Formula & Case & Functional & r(Pt–F) of the scissile bond [Å] & MBO of the Pt–F bond that breaks in the reaction & r(H–O) of the scissile bond [Å] & MBO of the H–O bond that breaks in the reaction & r_Pt–O (bond formed during the reaction) [Å] & Pt–O Mayer BO (bond made in the reaction) \\
\hline
an intermediate of the gas-phase protolysis Pt(OH)F5 + H2O → Pt(OH)2F4 + HF & triplet, whose only reacting bonds are the old Pt-F and the new H-F & ωB97X-D3(BJ) & 2.14 & 0.32 & 3.98 & 0.00 & 3.62 & 0.06 \\